DFT results

crystal  symmetry  method  result
HoNiIn5  P4/mmm  r2SCAN+rVV10  G-modulus 31 GPa; modulus of elasticity in tension 81 GPa
K2SiAs2  Ibam, #72  DFT (r2SCAN)  κL along a at 300 K (BTE, r2SCAN) 1.12 W/(m·K); lattice thermal conductivity along the b axis at 300 K (BTE, r2SCAN) 0.87 W/(m·K); lattice thermal conductivity κL in the c direction at 300 K from the phonon BTE with the r2SCAN functional 2.80 W/(m·K); r2SCAN BTE mean free path Λ50 at 50% thermal conductivity accumulation at 300 K 16.6 nm; average lattice thermal conductivity κL at 300 K without isotope scattering (Boltzmann transport equation, r2SCAN) 1.62 W/(m·K); relative weight of four-phonon processes in the scattering of heat-conducting phonons at 300 K (r2SCAN Boltzmann transport) 12.0 %